Simulation summary

| compound | space group | functional | remark | energy of mixing from VRu and CrRu in the Pm-3m structure [meV/atom] |
|---|---|---|---|---|
| tetragonal VCrRu$_2$ | P4/mmm, no. 123 | PET-OMat-S (machine-learned potential) | doubtful: the cell and its end members may not have kept one structure | -21.93 |